First-principles data

PW91 run on B19 TiPt (Pmma), (001) surface, 19.3 Å film (remark: doubtful: it includes the strain energy of another functional's geometry) finished: γ_surf = 1.72 J m-2
DFT-LDA run on delta′-NbN (P63/mmc) finished: electronic density of states near the Fermi level (within about 0.2 eV) = 0.209 states/eV per atom, average band velocity magnitude at EF = 4.539 10⁵ m/s
HSE06@PBE run on AlNbAs2Br2 (Pm), isolated sheet, 1 layer (remark: doubtful) finished: ionization energy = 5.52 eV
PET-OMat-S (machine-learned potential) run on Na6SiTe (P-6m2), (11-20) slab, 13.3 Å film finished: γ_surf = 0.25 J m-2
r2SCAN+D3(BJ) run on C2As2Te (P-3m1), isolated sheet, 1 layer finished: electronic density of states near the Fermi level (within about 0.2 eV) = 0.238 states/eV per atom
DFT (PBEsol) run on luzonite AlGa3As4, Sn atom occupying a Ga lattice site (Sn_Ga), 1 in 12 finished: substitution energy = 1.32 eV
PBE+D3(BJ) run on Sn4C3Ge (R3m), (11-20) slab, 5.7 Å film (remark: doubtful) finished: electronic density of states near the Fermi level (within about 0.2 eV) = 0.190 states/eV per atom
PBE0@PBE run on rutile germanium(IV) oxide (P42/mnm), (100) slab, 11.1 Å film finished: ionization energy = 10.12 eV
DFT (PBE) run on SnSi6C7 (R3m) finished: cell length a = 3.165 Å, c-axis length = 54.62 Å
DFT (PBEsol) run on HfZrN2 (P4/mmm), neutral Hf vacancy, under -0.8% of biaxial strain in the (001) plane, 32-atom cell finished: mean outward relaxation of the nearest neighbours around the defect = 0.067 Å, greatest distance moved by any host atom = 0.087 Å
PET-MAD-S 1.6 (machine-learned potential) run on LaBi2 (Cmce), (110) surface, 6.9 Å film finished: γ_surf = 0.66 J m-2
DFT (PBEsol) run on Mn2VPO7 (Cm) finished: largest local magnetic moment (spin contribution) = 3.781 μ_B, enthalpy of mixing ΔH_mix from the C2/m end members Mn2V2O7 and Mn2P2O7 = -19.01 meV/atom